{"formula": "BaTiH4", "sg": "R-3m, No. 166", "xc": "HSE06", "theoretical bandgap [eV]": 0.00}
{"formula": "CdHgGeTe4", "sg": "C2, No. 5", "xc": "HSE06", "V/N [Å3/atom]": 35.5}
{"formula": "Sc2Pd2Ge", "sg": "C2/c, No. 15", "case": "gold at the palladium position (Au_Pd), 1 out of 12", "xc": "r2SCAN", "D(E) averaged from about 0.4 eV below to about 0.4 eV above E_F [states/eV per atom]": 0.501}
{"formula": "CrB-type molybdenum monoboride (1 0 0) surface", "case": "7.8 Å thin film", "xc": "HSE06", "remark": "doubtful: it includes the strain energy of another functional's geometry", "E_surf [J m-2]": 4.13}
{"formula": "Ca4Mg", "sg": "I4/m, No. 87", "case": "neutral missing calcium atom (v_Ca), supercell of 25 atoms", "xc": "PBEsol", "D(E) averaged from about 0.4 eV below to about 0.4 eV above E_F [states/eV per atom]": 1.173}
{"formula": "La6In2N", "sg": "Fm-3m", "case": "(111) surface, 17.5 Å film", "xc": "r2SCAN", "E_surf [J m-2]": 0.80}
{"formula": "Mn3Pt2Ni5 (1 1 0) surface", "sg": "Pmmm, No. 47", "case": "8.4 Å thin film", "xc": "LDA", "magnetization M [μB per atom]": 1.40}
{"formula": "6H-BaRuO3", "sg": "P63/mmc", "case": "S substituting for O (site 2 of 2), 1 in 18", "xc": "r2SCAN", "cell parameter a [Å]": 5.783, "cell parameter along the c axis [Å]": 14.20, "average distance from the impurity site to the 2 nearest atoms [Å]": 2.274, "relative change in volume per atom [%]": 4.236}
{"formula": "Sc5TiAs6 (0 1 0) surface", "sg": "C2/m, No. 12", "case": "5.7 Å thin film", "xc": "HSE06", "theoretical bandgap [eV]": 0.00}
{"formula": "BiAsS3 (0 1 0) surface", "sg": "Pnma, No. 62", "case": "5.7 Å thin film", "xc": "LDA", "VBM depth below vacuum [eV]": 5.58}
{"formula": "RuWO5 (1 0 0) surface", "sg": "Pmma, No. 51", "case": "3.8 Å thin film", "xc": "mBEEF", "remark": "doubtful", "D(E) averaged from about 0.2 eV below to about 0.2 eV above E_F [states/eV per atom]": 0.478}
{"formula": "scrutinyite-type tin dioxide", "case": "lutetium at the tin position (Lu_Sn), x_Lu = 25%", "xc": "optB86b-vdW", "total spin magnetic moment of the cell [μ_B]": 1, "max. atomic spin moment m_s [μ_B]": 0.189}
{"formula": "Nb2Ti3C5", "sg": "C2/m, No. 12", "xc": "HSE06", "D(E) averaged from about 0.2 eV below to about 0.2 eV above E_F [states/eV per atom]": 0.219}
{"formula": "Mg3Ge2", "sg": "P4/mbm", "xc": "PET-OMAD-S (machine-learned potential)", "V/N [Å3/atom]": 19.8}
{"formula": "CaMn2NAs", "sg": "Cmcm, No. 63", "case": "neutral interstitial calcium (Ca_i), supercell of 30 atoms", "xc": "r²SCAN+rVV10", "total spin magnetic moment of the cell [μ_B]": 0.001, "max. atomic spin moment m_s [μ_B]": 3.349}
{"formula": "LaBiO3", "sg": "P21/c, No. 14", "xc": "MACE-MPA-0 (machine-learned potential)", "enthalpy of formation [eV/atom]": -2.43}